{"compound": "GeSnS2Se2", "system": "isolated sheet", "method": "r²SCAN", "remark": "without LO-TO splitting", "top zone-centre optical mode [cm^-1]": 351}